Relaxed structures from a DFT study of these cases:
- an N dangling bond (backed by two Ga and one Al) with added F near the interface of Al2O3 on Al0.25Ga0.75N(0001)
- an N dangling bond (backed by two Ga and one Al) near the interface of Al2O3 on Al0.25Ga0.75N(0001)

They can include metastable forms and reference structures, such as a clean host or a free molecule. Learned potentials proposed many of the starting structures, and made any amorphous part.

A periodic cell (Al71FGa56H3N75O79, charge -2), relaxed in r2SCAN:
285
Lattice="11.4785 0 0 -0.4415 11.47 0 -0.3357 -0.4538 23.5157" pbc="T T T"
N 3.494 0.892 0.043
N 5.582 3.179 0.06
N 2.536 3.995 0.135
N 10.946 4.785 0.122
N 7.863 5.499 0.076
N 0.797 10.133 0.092
N 0.355 1.697 0.224
N 8.72 2.401 0.16
N 6.931 8.6 0.202
N 6.539 0.168 0.324
N 4.768 6.26 0.277
N 10.033 7.863 0.32
N 3.944 9.359 0.273
N 9.117 10.932 0.343
Al 5.178 1.461 0.738
Ga 2.187 2.183 0.749
Ga 7.349 3.731 0.694
Ga 10.469 3.014 0.766
Ga 4.332 4.468 0.795
Ga 1.212 5.25 0.835
Ga 9.587 6.013 0.813
Ga 6.551 6.761 0.799
Al 3.432 7.549 0.763
Ga 2.577 10.625 0.787
Ga 10.954 11.359 0.843
Al 8.278 0.724 0.888
N 1.664 7.062 0.896
Ga 0.342 8.368 0.876
Ga 8.664 9.095 0.912
Al 5.652 9.834 0.859
N 5.173 1.394 2.69
N 2.155 2.151 2.724
N 10.494 2.965 2.722
N 7.398 3.73 2.703
N 8.234 0.688 2.771
N 4.315 4.482 2.76
N 1.216 5.191 2.82
N 9.623 6.021 2.776
N 6.554 6.798 2.762
N 3.503 7.589 2.751
N 8.711 9.104 2.832
N 5.671 9.909 2.755
N 2.55 10.669 2.751
N 10.935 11.4 2.78
N 0.315 8.394 2.853
Al 1.685 7.051 3.014
Al 6.501 0.184 3.346
Al 3.445 0.924 3.349
Ga 5.638 3.196 3.33
Ga 4.766 6.295 3.349
Ga 3.881 9.357 3.35
Ga 0.36 1.716 3.367
Ga 8.727 2.474 3.363
Ga 2.551 3.956 3.374
Ga 10.943 4.737 3.405
Ga 7.846 5.506 3.366
Ga 10.056 7.823 3.406
Ga 6.943 8.585 3.408
Ga 0.798 10.139 3.424
Ga 9.158 10.896 3.401
N 1.662 7.036 5.184
N 6.52 0.178 5.255
N 3.407 0.898 5.273
N 0.31 1.726 5.333
N 8.782 2.472 5.331
N 5.65 3.208 5.297
N 2.552 3.963 5.332
N 7.812 5.54 5.329
N 4.803 6.306 5.326
N 3.841 9.396 5.317
N 10.913 4.701 5.37
N 10.018 7.836 5.361
N 6.985 8.563 5.371
N 0.825 10.143 5.374
N 9.167 10.839 5.362
Ga 8.281 0.679 5.931
Ga 5.175 1.428 5.908
Ga 7.416 3.732 5.923
Ga 4.324 4.508 5.891
Ga 1.23 5.285 5.895
Ga 9.603 6.025 5.929
Al 6.527 6.805 5.91
Ga 3.399 7.569 5.855
Ga 0.368 8.304 5.881
Al 8.729 9.085 5.939
Ga 5.626 9.863 5.918
Al 2.553 10.631 5.931
Ga 11.386 -0.081 5.968
Ga 2.097 2.189 5.955
Al 10.502 2.958 5.96
N 4.272 4.49 7.842
N 6.534 6.806 7.806
N 3.428 7.619 7.849
N 8.748 9.098 7.839
N 2.568 10.606 7.837
N -0.064 -0.053 7.932
N 8.28 0.704 7.897
N 5.159 1.441 7.866
N 2.055 2.22 7.939
N 10.495 2.898 7.875
N 7.438 3.696 7.884
N 1.251 5.224 7.913
N 9.613 6.008 7.877
N 0.348 8.31 7.866
N 5.584 9.873 7.874
Ga 5.625 3.233 8.441
Ga 4.749 6.301 8.399
Ga 6.958 8.614 8.443
Ga 6.498 0.186 8.507
Ga 3.393 0.917 8.515
Al 0.328 1.684 8.547
Al 8.746 2.445 8.469
Al 2.568 3.97 8.465
Ga 10.914 4.72 8.493
Ga 7.838 5.521 8.47
Ga 1.678 7.049 8.482
Ga 10.064 7.792 8.493
Al 3.852 9.366 8.46
Ga 0.804 10.083 8.519
Ga 9.19 10.881 8.502
N 4.761 6.274 10.329
N 8.771 2.461 10.355
N 5.597 3.264 10.383
N 2.649 3.975 10.384
N 7.806 5.53 10.422
N 10.059 7.754 10.448
N 6.93 8.693 10.382
N 3.85 9.406 10.366
N 6.455 0.198 10.475
N 3.363 0.883 10.489
N 0.299 1.675 10.498
N 10.874 4.691 10.476
N 1.688 7.026 10.471
N 0.845 10.037 10.493
N 9.207 10.876 10.451
Ga 7.398 3.71 10.918
Ga 1.233 5.198 10.877
Ga 5.118 1.508 11.035
Al 10.456 2.926 11.042
Al 4.376 4.559 10.98
Ga 6.494 6.858 10.957
Ga 3.487 7.59 10.968
Ga 8.741 9.096 10.997
Al 5.585 9.899 10.996
Ga 8.275 0.677 11.066
Ga 2.081 2.226 11.063
Ga 0.336 8.25 11.135
Al 2.546 10.589 11.106
Ga -0.065 -0.194 11.177
Ga 9.538 6.004 11.169
H 8.311 0.684 12.599
O 7.322 3.351 12.75
O 4.728 4.755 12.745
O 1.177 4.987 12.71
O 6.585 7.326 12.726
O 5.317 9.896 12.738
O 3.858 7.467 12.776
O 9.053 8.938 12.818
O 4.725 2.012 12.856
O 10.402 2.968 12.866
O 2.575 10.764 12.904
O 1.867 2.421 12.984
O 8.998 6.088 13.002
O 0.227 7.861 13.039
O -0.26 10.704 12.976
Al 5.678 3.379 13.63
Al 8.146 7.622 13.559
Al 8.751 2.833 13.736
Al 0.508 3.568 13.664
Al 5.308 8.278 13.704
Al 3.974 6.02 13.803
Al 0.836 6.364 13.777
Al 4.145 10.722 13.848
Al 10.557 9.168 13.946
Al 3.307 2.159 13.994
Al 1.123 11.142 14.173
O 8.671 1.265 14.612
O -0.36 5.323 14.575
O 2.395 6.166 14.659
O 6.95 8.551 14.748
O 5.536 0.385 14.825
O 4.135 3.534 14.842
Al 9.334 5.683 14.797
O 5.093 6.759 14.911
O 4.224 9.289 14.877
O 3.089 0.67 14.987
O 0.418 0.795 15.028
O 9.012 3.932 15.037
O 9.595 7.587 14.97
O 6.67 2.9 15.087
O 0.729 9.64 15.107
O 9.455 10.181 15.099
Al 10.15 0.432 15.245
Al 7.034 1.076 15.444
O 0.869 3.339 15.389
O 7.509 5.839 15.504
Al 7.99 9.529 15.842
Al 6.496 7.221 16.016
Al 7.487 4.129 16.18
Al -0.117 4.724 16.324
Al 4.506 0.738 16.376
Al 2.345 6.345 16.436
O 7.262 11 16.414
Al 0.543 1.909 16.538
Al 4.35 3.856 16.591
Al 4.013 9.021 16.58
O 2.486 8.1 16.727
O 10.291 1.262 16.764
O 9.743 5.66 16.758
Al 0.965 9.12 16.766
O 0.724 6.131 16.88
Al 9.631 7.442 16.913
O 6.15 1.33 17.043
O 7.972 8.146 16.959
O 3.817 2.255 17.132
O 5.931 4.419 17.227
O 5.296 7.935 17.216
O 3.259 5.099 17.269
O 10.767 8.783 17.259
O 3.954 10.651 17.308
O -0.218 3.384 17.525
O 8.486 3.691 17.652
Al 7.157 0.28 17.944
O 1.487 1.278 17.935
Al 9.611 2.376 17.942
O 1.533 9.822 18.341
Al 9.072 5.232 18.555
O 8.482 1.108 18.651
Al 3.32 2.235 18.838
O 9.68 7.041 18.802
Al 10.279 9.23 18.939
Al 5.072 7.583 18.961
Al 1.519 -0.058 19.103
O 2.097 3.553 19.145
Al 5.883 4.564 19.073
O 5.9 10.704 19.106
O 3.721 8.713 19.239
O 8.678 10.026 19.165
O -0.634 10.921 19.203
Al 0.284 3.351 19.324
Al 2.935 5.185 19.262
O 4.641 5.92 19.256
Al 4.081 10.547 19.273
O 1.709 6.541 19.382
O 3.392 0.511 19.451
O 10.56 2.052 19.467
O 4.809 3.179 19.509
O 10.654 4.819 19.453
Al 1.891 8.377 19.5
Al 9.84 0.394 19.57
O 7.53 5.106 19.573
Al -0.193 6.544 19.667
O 6.549 7.999 19.74
Al 7.118 9.595 19.715
O 0.06 8.351 19.84
O 1.512 -0.167 21.051
O 3.148 4.844 21.096
O 6.702 2.046 21.231
O 0.551 3.518 21.208
O 1.958 8.886 21.215
O 3.973 10.497 21.205
O 9.277 0.534 21.291
O 3.424 2.17 21.424
Al 5.209 2.914 21.436
O 5.763 4.736 21.425
O 10.796 6.263 21.431
O 8.936 3.772 21.47
Al 7.568 5.058 21.523
O 7.268 9.667 21.482
Al 3.19 0.36 21.58
O 8.044 6.851 21.597
O 4.929 7.598 21.558
O 10.054 9.234 21.611
Al 10.599 4.458 21.735
Al 0.442 9.68 21.681
Al 8.32 2.057 21.78
Al 2.24 3.505 21.777
Al 6.656 7.992 21.767
Al 4.331 5.897 21.916
Al 3.582 8.801 21.917
Al 9.66 7.467 22.01
Al 8.753 10.407 22.044
F 2.802 6.95 22.277
H 0.028 1.216 22.718
H 6.212 -0.31 22.814

A periodic cell (Al71FGa56H3N75O79, charge -1, net moment 1 μB), relaxed in r2SCAN:
285
Lattice="11.4785 0 0 -0.4415 11.47 0 -0.3357 -0.4538 23.5157" pbc="T T T"
N 3.487 0.89 0.035
N 5.577 3.176 0.059
N 2.531 3.998 0.134
N 10.939 4.784 0.117
N 7.857 5.497 0.076
N 0.791 10.118 0.075
N 0.351 1.693 0.211
N 8.714 2.401 0.154
N 6.927 8.599 0.198
N 6.535 0.168 0.322
N 4.771 6.257 0.28
N 10.024 7.86 0.327
N 3.945 9.36 0.272
N 9.11 10.933 0.339
N 1.646 7.06 0.621
Al 5.172 1.459 0.73
Ga 2.183 2.176 0.736
Ga 7.342 3.728 0.688
Al 3.462 7.557 0.738
Ga 10.46 3.006 0.752
Ga 4.335 4.461 0.789
Ga 1.196 5.213 0.828
Ga 9.575 6.006 0.808
Ga 6.555 6.761 0.793
Ga 2.569 10.627 0.77
Ga 10.948 11.356 0.823
Al 8.273 0.725 0.884
Ga 0.311 8.393 0.87
Ga 8.654 9.101 0.907
Al 5.656 9.838 0.856
N 5.165 1.392 2.684
N 2.146 2.165 2.715
N 10.502 2.969 2.713
N 7.393 3.728 2.698
N 3.405 7.563 2.719
N 2.542 10.671 2.737
N 8.231 0.686 2.767
N 4.307 4.482 2.753
N 1.225 5.277 2.797
N 9.61 6.017 2.771
N 6.533 6.802 2.758
N 0.367 8.329 2.828
N 8.718 9.098 2.828
N 5.658 9.896 2.752
N 10.937 11.381 2.766
Al 6.493 0.182 3.343
Al 3.438 0.929 3.343
Ga 5.634 3.192 3.326
Ga 4.745 6.293 3.332
Al 1.683 7.049 3.339
Ga 3.863 9.353 3.331
Ga 0.357 1.705 3.361
Ga 8.724 2.476 3.358
Ga 2.546 3.968 3.36
Ga 10.935 4.743 3.393
Ga 7.829 5.504 3.364
Ga 10.054 7.81 3.395
Ga 6.944 8.584 3.408
Ga 0.801 10.127 3.41
Ga 9.153 10.896 3.398
N 6.515 0.178 5.248
N 3.4 0.896 5.264
N 0.306 1.723 5.324
N 8.778 2.474 5.323
N 5.642 3.211 5.29
N 2.539 3.972 5.315
N 7.807 5.541 5.323
N 4.791 6.313 5.31
N 1.659 7.035 5.261
N 10.024 7.837 5.348
N 3.833 9.387 5.299
N 10.917 4.703 5.356
N 6.983 8.563 5.366
N 0.819 10.131 5.358
N 9.165 10.839 5.355
Ga 8.277 0.679 5.929
Ga 5.17 1.428 5.906
Ga 7.41 3.731 5.921
Ga 4.317 4.509 5.888
Ga 1.218 5.258 5.944
Ga 9.598 6.024 5.928
Al 6.522 6.805 5.906
Ga 3.422 7.578 5.903
Ga 0.344 8.323 5.929
Al 8.726 9.086 5.936
Ga 5.623 9.865 5.913
Al 2.548 10.629 5.926
Ga 11.381 -0.081 5.966
Ga 2.093 2.188 5.952
Al 10.497 2.956 5.956
N 4.266 4.493 7.834
N 6.529 6.805 7.799
N 8.747 9.096 7.834
N 2.563 10.604 7.829
N -0.064 -0.053 7.926
N 8.279 0.703 7.892
N 5.155 1.442 7.859
N 2.052 2.224 7.932
N 10.493 2.901 7.868
N 7.435 3.696 7.878
N 1.247 5.224 7.928
N 9.612 6.009 7.872
N 3.427 7.621 7.865
N 0.343 8.312 7.884
N 5.579 9.873 7.866
Ga 5.622 3.234 8.441
Ga 4.752 6.298 8.411
Ga 6.955 8.615 8.442
Ga 6.495 0.188 8.505
Ga 3.391 0.918 8.514
Al 0.326 1.686 8.547
Al 8.743 2.445 8.469
Al 2.568 3.968 8.477
Ga 10.904 4.718 8.507
Ga 7.834 5.522 8.47
Ga 1.675 7.051 8.503
Ga 10.054 7.791 8.507
Al 3.851 9.373 8.47
Ga 0.803 10.091 8.533
Ga 9.188 10.882 8.503
N 4.761 6.276 10.333
N 8.771 2.462 10.353
N 5.597 3.267 10.378
N 2.649 3.976 10.389
N 7.806 5.533 10.42
N 6.93 8.694 10.378
N 3.849 9.41 10.369
N 9.207 10.878 10.45
N 6.453 0.2 10.469
N 3.362 0.885 10.485
N 0.298 1.678 10.497
N 10.872 4.692 10.481
N 1.688 7.027 10.479
N 10.056 7.755 10.455
N 0.844 10.041 10.499
Ga 7.399 3.712 10.918
Ga 1.232 5.198 10.888
Ga 5.117 1.51 11.034
Al 10.453 2.926 11.048
Al 4.377 4.559 10.986
Ga 6.496 6.86 10.961
Ga 3.489 7.593 10.976
Ga 8.739 9.101 11.003
Al 5.586 9.903 10.998
Ga 8.273 0.678 11.068
Ga 2.079 2.226 11.069
Ga 0.334 8.253 11.145
Al 2.546 10.593 11.112
Ga -0.067 -0.19 11.184
Ga 9.535 6.005 11.177
H 8.303 0.678 12.601
O 7.328 3.358 12.749
O 4.735 4.761 12.746
O 1.173 4.99 12.718
O 6.59 7.333 12.727
O 5.322 9.899 12.737
O 3.862 7.47 12.78
O 9.057 8.945 12.822
O 4.726 2.02 12.851
O 10.402 2.972 12.871
O 2.579 10.77 12.906
O 1.866 2.423 12.987
O 8.999 6.093 13.006
O 0.229 7.867 13.044
O -0.257 10.714 12.982
Al 5.683 3.384 13.63
Al 8.149 7.63 13.563
Al 8.752 2.842 13.746
Al 0.508 3.569 13.672
Al 5.312 8.283 13.706
Al 3.979 6.024 13.806
Al 0.837 6.37 13.784
Al 4.15 10.727 13.845
Al 3.31 2.164 13.993
Al 10.562 9.176 13.952
Al 1.128 11.149 14.179
O 8.678 1.27 14.614
O -0.359 5.332 14.585
O 2.399 6.17 14.661
O 5.54 0.393 14.82
O 4.139 3.541 14.839
Al 9.335 5.69 14.801
O 6.956 8.555 14.752
O 5.098 6.764 14.914
O 4.229 9.295 14.877
O 3.093 0.676 14.987
O 0.425 0.8 15.041
O 9.02 3.939 15.048
O 9.601 7.592 14.976
O 6.68 2.907 15.084
O 0.735 9.644 15.11
O 9.462 10.186 15.109
Al 10.155 0.438 15.251
Al 7.038 1.081 15.44
O 0.868 3.346 15.399
O 7.517 5.846 15.509
Al 7.994 9.537 15.846
Al 6.502 7.226 16.016
Al 7.491 4.135 16.183
Al -0.115 4.733 16.332
Al 4.51 0.745 16.367
Al 2.349 6.351 16.436
O 7.263 11.007 16.415
Al 0.545 1.919 16.545
Al 4.349 3.862 16.587
Al 4.02 9.029 16.577
O 2.495 8.104 16.734
O 10.297 1.272 16.772
O 9.745 5.673 16.783
Al 0.974 9.123 16.768
O 0.73 6.139 16.886
Al 9.64 7.454 16.912
O 6.15 1.34 17.039
O 7.981 8.155 16.968
O 3.814 2.26 17.122
O 5.93 4.426 17.224
O 5.305 7.944 17.216
O 3.26 5.104 17.275
O 10.783 8.782 17.274
O 3.954 10.66 17.307
O -0.222 3.398 17.538
O 8.485 3.701 17.662
Al 7.156 0.29 17.941
Al 9.607 2.384 17.947
O 1.498 1.299 17.954
O 1.541 9.824 18.346
Al 9.073 5.243 18.561
O 8.48 1.114 18.653
Al 3.287 2.233 18.814
O 9.701 7.07 18.828
Al 10.272 9.224 18.948
Al 5.076 7.587 18.953
Al 1.514 -0.059 19.104
Al 5.878 4.566 19.062
O 5.9 10.713 19.101
O 2.088 3.565 19.152
O 3.733 8.724 19.242
O 8.676 10.029 19.181
O -0.638 10.923 19.191
Al 0.278 3.356 19.329
Al 2.933 5.192 19.255
O 4.64 5.927 19.262
Al 4.084 10.559 19.259
O 1.704 6.556 19.389
O 3.389 0.516 19.459
O 10.556 2.057 19.473
O 4.794 3.185 19.503
O 10.647 4.83 19.488
Al 1.911 8.387 19.501
Al 9.838 0.395 19.566
O 7.523 5.118 19.573
Al -0.184 6.564 19.688
Al 7.111 9.603 19.716
O 6.542 8.004 19.753
O 0.072 8.392 19.893
O 1.509 -0.189 21.043
O 3.142 4.849 21.095
O 6.694 2.048 21.226
O 0.546 3.515 21.216
O 1.988 8.875 21.225
O 3.987 10.514 21.206
O 9.272 0.537 21.29
O 3.416 2.173 21.432
Al 5.198 2.913 21.411
O 5.756 4.734 21.429
O 8.926 3.775 21.472
Al 7.559 5.056 21.514
O 10.807 6.279 21.454
O 7.248 9.675 21.486
Al 3.184 0.362 21.561
O 8.036 6.848 21.603
O 4.915 7.597 21.57
O 10.028 9.228 21.621
Al 0.434 9.64 21.633
Al 10.591 4.464 21.71
Al 8.314 2.057 21.769
Al 2.236 3.506 21.765
Al 6.649 7.993 21.755
Al 4.334 5.89 21.91
Al 3.608 8.836 21.908
Al 9.645 7.469 22.011
Al 8.738 10.41 22.036
F 2.784 6.924 22.305
H 0.023 1.211 22.705
H 6.21 -0.311 22.811

A periodic cell (Al71FGa56H3N75O79), relaxed in r2SCAN:
285
Lattice="11.4785 0 0 -0.4415 11.47 0 -0.3357 -0.4538 23.5157" pbc="T T T"
N 3.487 0.887 0.029
N 5.581 3.167 0.07
N 2.537 4.002 0.133
N 10.944 4.785 0.113
N 7.859 5.488 0.081
N 0.797 10.102 0.068
N 0.356 1.688 0.202
N 8.717 2.397 0.151
N 6.924 8.59 0.198
N 6.537 0.162 0.319
N 4.781 6.25 0.296
N 10.025 7.85 0.33
N 3.949 9.359 0.272
N 9.111 10.927 0.335
Al 5.175 1.45 0.729
Ga 2.185 2.171 0.729
Ga 10.463 2.998 0.745
Ga 7.346 3.719 0.687
N 1.658 7.057 0.728
Al 3.477 7.556 0.725
Ga 4.344 4.452 0.788
Ga 1.197 5.199 0.825
Ga 9.575 5.998 0.805
Ga 6.566 6.754 0.797
Ga 2.569 10.626 0.762
Ga 10.948 11.35 0.811
Al 8.276 0.721 0.88
Ga 0.303 8.394 0.864
Ga 8.651 9.099 0.902
Al 5.662 9.835 0.858
N 5.167 1.384 2.682
N 2.147 2.161 2.708
N 10.505 2.965 2.706
N 7.395 3.721 2.698
N 3.404 7.558 2.732
N 2.543 10.668 2.731
N 8.233 0.68 2.762
N 4.312 4.473 2.754
N 1.226 5.273 2.809
N 9.608 6.01 2.769
N 6.534 6.798 2.761
N 0.367 8.319 2.838
N 8.718 9.092 2.823
N 5.659 9.891 2.752
N 10.94 11.376 2.756
Al 6.497 0.178 3.343
Al 3.441 0.927 3.34
Ga 5.641 3.18 3.326
Ga 4.755 6.277 3.33
Al 1.684 7.044 3.348
Ga 3.866 9.363 3.33
Ga 0.358 1.7 3.357
Ga 8.726 2.468 3.357
Ga 2.558 3.952 3.359
Ga 10.922 4.733 3.394
Ga 7.828 5.493 3.365
Ga 10.04 7.8 3.393
Ga 6.944 8.58 3.41
Ga 0.804 10.136 3.405
Ga 9.156 10.892 3.395
N 6.516 0.174 5.245
N 3.4 0.893 5.258
N 0.307 1.718 5.317
N 8.78 2.47 5.318
N 5.642 3.208 5.287
N 2.538 3.971 5.31
N 7.809 5.537 5.321
N 4.789 6.311 5.304
N 1.658 7.031 5.263
N 10.027 7.833 5.343
N 3.834 9.381 5.294
N 0.818 10.124 5.35
N 9.166 10.836 5.349
N 10.919 4.7 5.351
N 6.985 8.561 5.363
Ga 8.278 0.675 5.929
Ga 5.171 1.423 5.906
Ga 7.412 3.726 5.922
Ga 4.32 4.504 5.888
Ga 9.598 6.02 5.929
Al 6.526 6.803 5.904
Ga 3.422 7.576 5.907
Ga 0.345 8.319 5.935
Al 8.726 9.086 5.935
Ga 5.627 9.863 5.913
Al 2.549 10.627 5.924
Ga 11.38 -0.084 5.965
Ga 2.091 2.181 5.951
Al 10.498 2.949 5.955
Ga 1.217 5.256 5.95
N 4.266 4.492 7.829
N 6.529 6.801 7.794
N 8.75 9.091 7.83
N 2.563 10.601 7.824
N -0.062 -0.056 7.922
N 8.281 0.7 7.888
N 5.156 1.439 7.855
N 2.054 2.222 7.926
N 10.495 2.898 7.864
N 7.437 3.693 7.875
N 1.247 5.221 7.925
N 9.615 6.007 7.868
N 3.428 7.617 7.862
N 0.344 8.309 7.883
N 5.58 9.87 7.861
Ga 5.625 3.23 8.44
Ga 4.753 6.296 8.413
Ga 6.956 8.612 8.441
Ga 6.497 0.186 8.505
Ga 3.392 0.916 8.514
Al 0.327 1.683 8.548
Al 8.745 2.441 8.469
Al 2.569 3.965 8.479
Ga 10.904 4.713 8.511
Ga 7.834 5.518 8.47
Ga 1.676 7.048 8.508
Ga 10.055 7.789 8.511
Al 3.852 9.371 8.471
Ga 0.804 10.088 8.536
Ga 9.19 10.878 8.504
N 4.763 6.274 10.331
N 8.774 2.458 10.351
N 5.6 3.266 10.374
N 2.651 3.974 10.387
N 7.809 5.531 10.416
N 6.932 8.692 10.375
N 3.851 9.407 10.365
N 9.21 10.876 10.447
N 6.455 0.198 10.465
N 3.363 0.884 10.481
N 0.3 1.676 10.494
N 10.874 4.69 10.479
N 1.69 7.024 10.478
N 10.059 7.753 10.454
N 0.846 10.039 10.498
Ga 7.402 3.709 10.917
Ga 1.234 5.195 10.892
Ga 5.12 1.508 11.032
Al 4.38 4.557 10.986
Ga 6.498 6.858 10.962
Ga 3.491 7.592 10.977
Ga 8.742 9.099 11.005
Al 5.589 9.9 10.996
Ga 8.275 0.676 11.067
Ga 2.081 2.224 11.07
Al 10.456 2.924 11.051
Ga 0.336 8.252 11.147
Al 2.549 10.591 11.111
Ga -0.065 -0.191 11.187
Ga 9.538 6.003 11.178
H 8.307 0.667 12.601
O 7.335 3.358 12.746
O 4.743 4.762 12.743
O 1.172 4.989 12.719
O 6.595 7.335 12.725
O 5.326 9.898 12.733
O 4.731 2.02 12.845
O 3.867 7.469 12.778
O 9.063 8.946 12.822
O 10.406 2.973 12.872
O 2.583 10.77 12.902
O 1.869 2.422 12.986
O 9.004 6.094 13.005
O 0.233 7.867 13.043
O -0.252 10.716 12.984
Al 5.689 3.384 13.626
Al 8.154 7.631 13.563
Al 8.757 2.845 13.75
Al 0.511 3.567 13.674
Al 5.317 8.284 13.704
Al 3.985 6.022 13.806
Al 0.841 6.37 13.785
Al 4.155 10.728 13.84
Al 3.316 2.163 13.987
Al 10.569 9.178 13.953
Al 1.135 11.148 14.181
O 8.687 1.269 14.61
O -0.356 5.339 14.593
O 2.403 6.17 14.66
O 5.548 0.393 14.813
O 4.145 3.541 14.831
Al 9.339 5.692 14.799
O 6.963 8.554 14.753
O 5.103 6.764 14.913
O 4.234 9.297 14.872
O 3.101 0.674 14.981
O 0.434 0.798 15.048
O 9.607 7.592 14.979
O 6.691 2.907 15.079
O 9.031 3.941 15.054
O 0.741 9.642 15.112
O 9.47 10.185 15.112
Al 10.163 0.437 15.253
Al 7.046 1.08 15.435
O 0.867 3.348 15.403
O 7.526 5.847 15.508
Al 8 9.537 15.846
Al 6.509 7.225 16.012
Al 7.499 4.135 16.18
Al -0.113 4.736 16.335
Al 4.518 0.746 16.356
Al 2.352 6.351 16.432
O 7.269 11.007 16.412
Al 0.547 1.922 16.546
Al 4.351 3.862 16.577
Al 4.026 9.031 16.569
O 2.505 8.103 16.738
O 10.302 1.274 16.774
O 9.748 5.679 16.802
Al 0.982 9.121 16.768
O 0.736 6.139 16.892
Al 9.648 7.459 16.909
O 6.155 1.341 17.034
O 7.989 8.157 16.974
O 3.816 2.261 17.109
O 5.932 4.427 17.211
O 5.315 7.95 17.212
O 3.261 5.101 17.274
O 10.795 8.778 17.284
O 3.956 10.664 17.301
O -0.223 3.403 17.545
O 8.484 3.703 17.668
Al 7.159 0.29 17.935
Al 9.606 2.383 17.948
O 1.508 1.309 17.965
O 1.55 9.823 18.349
Al 9.076 5.246 18.564
O 8.481 1.111 18.654
Al 3.262 2.226 18.787
O 9.716 7.087 18.849
Al 5.073 7.586 18.94
Al 5.877 4.566 19.038
Al 10.269 9.212 18.956
Al 1.511 -0.066 19.103
O 5.902 10.713 19.096
O 2.085 3.569 19.158
Al 2.937 5.192 19.243
O 3.744 8.734 19.242
O 8.675 10.021 19.201
Al 4.087 10.569 19.238
O -0.64 10.92 19.185
Al 0.276 3.355 19.329
O 4.644 5.927 19.255
O 1.707 6.561 19.39
O 3.389 0.522 19.464
O 10.555 2.056 19.478
O 4.789 3.19 19.495
O 10.645 4.833 19.511
Al 1.931 8.387 19.502
Al 9.838 0.391 19.566
O 7.517 5.119 19.575
Al -0.173 6.572 19.699
Al 7.104 9.602 19.722
O 6.518 8.003 19.781
O 0.089 8.412 19.924
O 1.519 -0.221 21.038
O 3.141 4.855 21.088
O 6.691 2.053 21.23
O 0.545 3.51 21.221
O 2.019 8.838 21.24
O 4.002 10.535 21.204
O 9.269 0.533 21.291
O 3.417 2.179 21.441
Al 5.192 2.917 21.381
O 5.749 4.735 21.447
Al 3.183 0.369 21.546
O 8.924 3.776 21.477
Al 7.553 5.051 21.508
O 10.816 6.287 21.468
O 7.232 9.67 21.495
O 8.024 6.841 21.61
O 4.868 7.586 21.592
O 10.019 9.216 21.627
Al 0.441 9.6 21.606
Al 10.589 4.468 21.69
Al 8.315 2.054 21.764
Al 2.235 3.511 21.754
Al 6.628 7.983 21.751
Al 4.323 5.876 21.925
Al 3.634 8.889 21.904
Al 9.633 7.465 22.009
Al 8.731 10.402 22.029
F 2.693 6.844 22.402
H 0.028 1.208 22.695
H 6.214 -0.314 22.808
